hafnon (hafnium silicate), La_Hf-H_i pair, charge +2, spin 1, about C1 symmetry, nucleus: O with 1 Si at 1.66 Å and 2 Hf at 2.19 to 2.29 Å, 2.25 Å from the atom with the most spin
functional: PBEsol on HSE06 geometries
remark: the defect's images may have set the spin's place
¹⁷O Fermi contact term: -17.1 MHz
¹⁷O anisotropic hfi parameter (A∥ − a)/2: -25.1 MHz
oxygen-17 quadrupole coupling constant (QCC): 3.56 MHz
site spin magnetisation (Voronoi-cell integration): 0.315 electrons

otherwise bare InSb(110), reaction CH3* + H* → CH4(g) (recombinative desorption) at two top atoms that face each other across a trough (In-CH3 and Sb-H), A = 1.80 nm² per surface cell
functional: transition-state theory on ωB97M-V//r2SCAN+rVV10
remark: r2SCAN+rVV10 missed its lab check on barriers
lg(k/s⁻¹) at 300 °C: 1.6
lg(k/s⁻¹) at 400 °C: 3.1
lg(k/s⁻¹) at 500 °C: 4.3

scission of surface-bound CH2NH into surface-bound CH2 and NH on the Si/Ti termination of Ti5Si3(0001)
functional: rev-vdW-DF2
remark: the program warned about an electronic state
transition-state C–N bond length for the bond being broken: 2.00 Å
magnitude of the TS imaginary frequency with the slab atoms held fixed: 524 cm-1
Bader charge on the adsorbate in the transition state (net): -1.55 e
ZPE correction to Ea,fwd: -0.10 eV

Si0.5Ge0.5(100)-(2×1), with one Cl on each dimer atom, surface Si atom (bonded to Si and 3 Ge, and to N of the adsorbate; 2.8 Å below the adsorbate-free surface's top heavy atom) beside intact adsorbed NH3, coverage 0.82 per nm²
functional: HSE06 ΔSCF on r2SCAN+rVV10 geometries
remark: one random arrangement of the alloy
Si 2p3/2 binding energy (referenced to the vacuum level of the adsorbate-free surface, calibrated to one measured line): 106.04 eV
Si 2p3/2 chemical shift referenced to the substrate's own Si 2p3/2 line: 0.61 eV

α-cristobalite SiO2(101) with 4.9 single silanols per nm², band of the O-H stretch of hydrogen-bonded OH bonded to Si (one mode per cell) at the reacting site before the step O-Ru(C5H5)* + HCOOH → O-Ru(O2CH)* + CpH (earlier: RuCp2 binds at O-H and loses Cp as CpH), 1.6 nm² cell
functional: PBEsol
remark: not checked against measurements
out-of-plane IR intensity per cell: 33 km/mol

reaction SiCl4* → SiCl3* + Cl* on Si-terminated PtSi(011) (axes b < a < c) precovered with 5.1 Cl per nm², in-plane cell area 1.58 nm²
functional: r2SCAN+rVV10//rev-vdW-DF2
remark: not checked against measurements; the surface itself rearranges; the layer rearranges into a higher form than its reference, and a lower one may exist
reaction energy at infinite separation of the adsorbed species: 1.33 eV

entrance-channel complex of the gas-phase NbH2F3 + BH3 → NbH3F2 + BH2F exchange reaction, 2S+1 = 1
functional: ωB97X-D3(BJ)
Nb–F distance (bond broken in the reaction): 1.85 Å
Nb-F Mayer bond order (bond broken by the reaction): 0.95
B–H distance (bond broken in the reaction): 1.26 Å
B-H Mayer bond order (bond broken by the reaction): 0.67
distance between the Nb and H atoms that become bonded in the reaction: 2.02 Å
Nb-H Mayer bond order (bond formed by the reaction): 0.27

gas-phase dissociative electron attachment e⁻ + NiMe2(cod) → NiMe2⁻ + cod, cod: 1,5-cyclooctadiene
functional: PBE0-D3(BJ)//ωB97X-D3(BJ)
remark: not checked against measurements
thermochemical threshold at 0 K: -0.03 eV

initially bare α-Al2O3(0001), after replacing 2.9 O per nm² by S, surface area of 1.37 nm² per cell
functional: RPBE//r2SCAN+rVV10
remark: a rebuilt layer, which a real surface needn't reach
surface-modification-induced change in vacuum level relative to the electrostatic potential at the slab center: 2.29 eV

the aqueous cleavage of the Si-Si bond of Si(OH)3-Si(GeH3)3 (a cluster model of SiGe) by F⁻, 3 further explicit waters, etchant at 1 mol/L, associative path
functional: ωB97M-V/SMD//B3LYP-D4
remark: this method missed its lab check
Gibbs free energy of the reactant complex relative to the separated reactants at 25 °C: 14.7 kJ/mol
ΔG of TS1 for Si-F bond formation at 25 °C with respect to the separate reactants: 40.4 kJ/mol
ΔG of the first intermediate (adduct) vs. separated reactants at 25 °C: 21.2 kJ/mol
Gibbs free energy of TS2 (Si–Si bond cleavage) relative to the separated reactants at 25 °C: 32.9 kJ/mol
Gibbs free energy of the second intermediate (bond cleaved, new group on the central atom) relative to the separated reactants at 25 °C: -3.7 kJ/mol
relative Gibbs energy of the third transition state (hydrogen transfer, 25 °C, separated reactants = 0): 13.7 kJ/mol

beta-Ga2O3 in C2/m, Se on O's site, on the O site with 3 Ga neighbours at a mean 1.91 Å, net spin 0 μB at charge +2 and 1 μB at charge +1
functional: r2SCAN
remark: a lower electronic state was found; one charge is never the lowest (negative U); such values missed their lab check
E_rel (q = +2, from the q = +1 geometry): 1.57 eV

monoclinic Al7BN8 in Cm, No. 8, Pb_Al defect, ordered-alloy cell, site 4b, N coordination number 4, mean interatomic distance to these N atoms 1.90 Å
functional: HSE06
remark: this method missed its lab check on levels
ZPL energy for hole capture by the 0 charge state: 3.19 eV
relaxation energy for hole capture in charge state 0: 0.91 eV
⟨ħω⟩ (h⁺ capture, initial q = 0): 73 meV
lower bound on the Huang–Rhys factor S for hole capture in charge state 0: 12.5
crossing-point barrier for nonradiative multiphonon hole capture by the center in charge state 0: 1.43 eV
free-to-bound emission peak (radiative hole capture, initial q = 0): 2.28 eV

an O vacancy with added N near the interface of Al2O3 on GaN(0001), 1.1 Å into the amorphous Al2O3 from interface 2, the N face, (000-1), of GaN against Al2O3
functional: HSE06
remark: one site in one model
net spin moment of the cell at charge -1: 0.00 μ_B
nearest-neighbor distance of the N atom, to Al, charge state -1: 1.749 Å
IAO charge of the N atom, charge state -1: -1.17 e

ScF3(100) at its fivefold site, reaction Sc* + 3 F* + 2 CF3COOH(g) → Sc vacancy + ScF(CF3COO)2(g) + 2 HF(g) at a top Sc atom (originally bonded to 5 F), 1.62 nm² cell
functional: HSE06-D3(BJ)//r2SCAN+rVV10
remark: r2SCAN+rVV10 missed its lab check on which materials etch; includes a rearrangement of the surface; the vacancy's form may be peculiar to r2SCAN+rVV10
energy change of the overall reaction per etched atom: 5.37 eV

wurtzite aluminum nitride, Mg_Al-Mg_Al pair, charge 0, spin 1, about Cs symmetry, nucleus: Mg with 4 N at 1.97 to 2.29 Å, part of the defect, 2.02 Å from the atom with the most spin
functional: HSE06
remark: the isotropic part lacks core polarization
²⁵Mg A-tensor eigenvalue closest to zero: 4.93 MHz
intermediate-magnitude principal value of the ²⁵Mg hyperfine tensor: 7.03 MHz
²⁵Mg HFC principal component Aii (largest in magnitude): 7.91 MHz

an N vacancy near the interface of Si3N4 on the polar faces of GaN, 5.1 Å into the amorphous Si3N4 from interface 1, the Ga face, (0001), of GaN against Si3N4
functional: TASK
remark: one site in one model; shallow levels aren't counted; includes a wider rearrangement of the stack; its rebonding leaves an atom further out short of a bond
equilibrium charge state with EF = E_VBM of GaN: 3 e

cubic silicon carbide (SiC) in F-43m, No. 216, V dopant on the Si sublattice at the C-core Lomer dislocation (pure edge), Burgers vector 1/2⟨110⟩, line along ⟨110⟩, glide plane (001), core structure: 5/7 ring, one defect per 12.3 Å of line
functional: HSE06 on r2SCAN geometries
remark: the same calculation in r2SCAN missed its lab check in Si; may be much too strong, as the cell's other dislocations add to the shear; the crystal between the cell's cores is strongly sheared
defect–dislocation interaction energy at EF = Eg/2 above the VBM, attraction counted as positive, charge 0 at the core and +1 in bulk: 0.94 eV
Eb to the dislocation (q = +1, Eb > 0 attractive): 0.49 eV
Eb to the dislocation (q = 0, Eb > 0 attractive): 0.98 eV

wurtzite Al0.75Sc0.25N with Ti on 8.33% of the cation sites and C on 8.33% of the anion sites, stress-free, one quasi-random Al32Sc12Ti4C4N44 cell, uniform polarization reversal through the layered hexagonal structure
functional: PBEsol
remark: not checked against measurements
ferroelectric switching barrier: 61.1 meV per formula unit
energy of the switched state referenced to the as-built state, dopants staying on the same sites: 26.0 meV per formula unit
Ps = ΔP/2 along the c axis: 105.9 μC/cm²

near-interface N_O in an a-Al2O3/a-InGaZnO4 stack, z = 2.6 Å into a-Al2O3 (z = 0 at interface 2), bonding neighbors: 2 Al
functional: HSE06
remark: one site in one model; its depth differs with its charge; this method missed its lab check
isotropic 14N hyperfine splitting constant of the atom bearing the most spin density, in the +4 charge state: 42.1 MHz

clean Cu(111) surface, one impact of a neutral 25 eV Xe atom, 0° incidence along the surface normal, b = 0.71 Å and b = 1.90 Å for two top-layer Cu atoms, Ts = 0 K, when the projectile feels the largest force
functional: r2SCAN molecular dynamics
remark: one trajectory, not a mean
projectile force F_proj: 30.8 eV/Å
distance from the impinging particle to its closest copper neighbor: 1.76 Å
signed depth of the projectile from the uppermost host atom (positive downward): -1.38 Å
E_kin,proj: 11.72 eV

saddle point for the gas-phase SiF3CH3 + HF → SiF4 + CH4 protonolysis reaction, on the S = 0 spin surface
functional: ωB97X-D3(BJ)
bond-breaking Si···C distance: 2.05 Å
bond order (Mayer) of the Si–C bond undergoing cleavage: 0.75
bond-breaking H···F distance: 1.21 Å
bond order (Mayer) of the H–F bond undergoing cleavage: 0.36
incipient Si–F bond distance: 1.85 Å
Mayer bond order between the bond-forming Si and F atoms: 0.65

SiO2 on 4H-SiC(1-100), Si atom (bonded to 4 C at 1.86 to 1.89 Å; 2.6 Å from the defect's centre; 4.7 Å into the 4H-SiC from the interface) at interstitial H (charge +1; 2.9 Å into the 4H-SiC from the interface) in a stack
functional: HSE06 ΔSCF
remark: atoms' shifts narrowly missed their lab check; one small model of the interface; the frozen core made Si's shifts 12% too large in test molecules
Si 2p core-level shift relative to the mean binding energy inside defect-free 4H-SiC: 0.43 eV

orthorhombic hafnium oxide (HfO2) in Pca21, No. 29, C_O-Mg_Hf pair, charge +1, spin 1/2, on the O site with 3 Hf at a mean 2.10 Å, about C1 symmetry, nucleus: O with 1 Mg at 2.03 Å and 3 Hf at 2.14 to 2.22 Å, 3.21 Å from the atom with the most spin
functional: r2SCAN on HSE06 geometries
remark: the electron may be partly the host's own
oxygen-17 quadrupole coupling constant (QCC): 1.48 MHz
site spin magnetisation (Voronoi-cell integration): 0.019 electrons

In-Ga-O in the amorphous phase (In:Ga at. ratio 1:5), O atom (neighbours Ga at 1.84 Å (which has 4 O), Ga at 1.85 Å (4 O), In at 2.19 Å (6 O)), quenched structure 8, no defects, broadening of 1 eV, energy axis shifted so the ZnO peak matches experiment
functional: r2SCAN with a full core hole
remark: not checked against measurements; a learned potential made the glass
O K-edge σ_abs at peak 1 of 2: 1.23 Mb
O K-edge XAS peak cross-section (peak 2 of 2): 0.91 Mb

transition state of the gas-phase protolysis SiH(N(CH3)2)3 + CH3SH → SiH(N(CH3)2)2(SCH3) + HN(CH3)2, on the S = 0 spin surface
functional: ωB97X-D3(BJ)
imaginary frequency magnitude: 100 cm-1
Hirshfeld charge of the first reactant fragment: 0.35 e

initially bare Ru(0001), then modified (added Cl: 4.0 per nm²), recoil ejection of RuCl from the surface, kick along the outward normal to the group fragment of 1 Ru and 1 Cl as a whole with ligands that it shared with its neighbours, which has 9 Ru-Ru and 2 Cl-Ru bonds to the surface and whose Ru lies 1.95 Å below the highest atom, 0.76 nm² cell at 0 K, one trajectory after a recoil of 9.425 eV
functional: r2SCAN molecular dynamics
potential energy gained by the system at time 15.32 fs: 1.28 eV
potential energy gained by the system at time 31.47 fs: 2.69 eV
potential energy gained by the system at time 48.91 fs: 3.87 eV
potential energy gained by the system at time 69.03 fs: 5.25 eV
potential energy gained by the system at time 88.5 fs: 6.11 eV
potential energy gained by the system at time 119.14 fs: 7.30 eV

O vacancy with added NH near the interface of amorphous La2O3 on amorphous SiO2, 0.5 Å into the a-La2O3 from interface 1
functional: HSE06
remark: one site in one model; the passivant doesn't stay bonded at the defect; includes a wider rearrangement of the stack; its depth differs with its charge; not checked against measurements
NH binding energy referenced to the isolated radical (EF at the conduction band edge EC of amorphous La2O3, positive if favorable): 7.15 eV

Ga-Zn-O in the amorphous phase (Ga:Zn at. ratio 5:1), O atom (bonded to 2 Ga and 1 Zn; 2.79 Å from the defect) at interstitial H (charge +1; as a hydroxyl; nearest metals Ga at 2.5 Å, Ga at 2.5 Å, Ga at 2.8 Å, Zn at 3.1 Å and Zn at 3.3 Å)
functional: HSE06 on r2SCAN geometries
remark: such values missed their lab check; a learned potential made the glass
nuclear quadrupole coupling constant C_Q of ¹⁷O: 5.63 MHz

OH- and H-passivated Si(100)-2×1 (one of each per dimer, OH lining one side of the row and H the other), C atom (bonded to 3 H and Al) of intact adsorbed AlMeCl2, adsorption density 0.85 nm⁻²
functional: r2SCAN+rVV10
remark: the surface is metastable, as it has a lower form
length of the C–H bond: 1.09 Å
length of the C–Al bond: 1.93 Å
height h above the top non-H atom of the adsorbate-free slab: 2.9 Å

S diffusion along the Σ5 twist grain boundary on the (001) plane of fcc Ir
functional: PBEsol
remark: the same calculation in r2SCAN missed its lab check
migration energy of the S–vacancy pair on Ir sites along [310]: 1.79 eV
migration energy of the S–vacancy pair on Ir sites along [-130]: 1.78 eV
activation energy for migration of the S interstitial or interstitialcy along [310]: 1.76 eV

hydroxylated hexagonal La2O3(0001) with a surface OH concentration of 10.0 × 10¹⁴ cm⁻², C atom (bonded to O and 2 C) of intact adsorbed acetylacetone (enol), adsorption density 0.83 nm⁻²
functional: r2SCAN on r2SCAN+rVV10 geometries
remark: one of several forms of this termination; the surface is metastable, as it has a lower form; at best metastable, as a reacted form is lower; a bond of the surface opens; a little less sure, as it converged slowly
Q_Bader of C (final state, incl. core-hole charge): -0.50 e
screening electrons gained by the adsorbate with the core hole (Bader count, which overstates charge transfer): 0.21

solid Ho(C5H4SiMe3)3 (C5H4SiMe3 has SMILES C[Si](C)(C)c1cc[cH-]c1), molecular lattice, primitive orthorhombic, sp. gr. Pbca, Z = 8
functional: r2SCAN+rVV10//rev-vdW-DF2
remark: the same calculation in rev-vdW-DF2 missed its lab check on differences between like compounds
sublimation energy excluding zero-point and thermal contributions: 154.9 kJ/mol
ΔH_sub(298 K) estimated as ΔE_static − 2RT: 149.9 kJ/mol